Task: estimate the PBEsol on r2SCAN geometries result for Re on the Al site (Re_Al) in RuAl [Pm-3m, #221] (remark: not checked against measurements).
Answer: heat of solution of rhenium (references: bulk Re and bulk Al) 1.00 eV

Task: estimate the optB86b-vdW on r2SCAN geometries result for Fe on N's site in WN [Pm-3m] (remark: not checked against measurements).
Answer: solution energy of Fe relative to bulk Fe and N2 2.70 eV